Computed values

When the gas-phase formation of Sc(NH2)3 and HBr from Sc(NH2)2Br and NH3 by protonolysis is calculated with ωB97X-D3(BJ), the length of the newly formed Sc–N bond in the first product is 2.00 Å, the Sc-N Mayer BO (bond formed, product 1) is 0.96, the q_Sc (Hirshfeld, product 1) is 0.76 e, the newly formed H–Br bond distance in product 2 is 1.42 Å and the Mayer bond order between the newly bonded H and Br atoms in the second product is 0.99.
We ran B3LYP-D4/C-PCM on TS1 (Sc(OH)F(H2O)-NHSc(OH)2(H2O) + H3PO4, Sc–N cleavage, ScN cluster model, aq.) (3 further explicit waters, etchant at 1 mol/L, a path on which the metal first binds the new group; at this point: Sc-O forms) and found that its interatomic distance r(Sc-N) for the bond to the departing group is 2.172 Å, its magnitude of the unstable-mode frequency is 90 1/cm, its interatomic distance r(Sc-O) for the developing bond is 2.970 Å and its entering group–reaction centre–leaving group angle is 74 degrees.